Crystal  Symmetry  System  Theory  Remark  Result
Zn$_2$SSe  Pmm2  -  DFT-r2SCAN  -  lattice constant a 3.909 Å; lattice constant b 3.910 Å; lattice constant c 16.58 Å
1T-NbS2  P-3m1  O substituting for S, 1 in 18  r2SCAN+rVV10  -  density of states within about 0.4 eV of the Fermi level 0.459 states/eV per atom
Au$_2$InSn (11$\bar{2}$0)  R3m  7.9 Å film  DFT-r2SCAN  doubtful: it includes the strain energy of another functional's geometry  surface energy 0.57 J/m2
TiPt$_8$  I4/mmm  lithium at the platinum position (Li$_{Pt}$) (next to 11 Pt and 1 Ti), 6.25% Li  MS-PBEl  -  density of states within about 0.4 eV of the Fermi level 0.723 states/eV per atom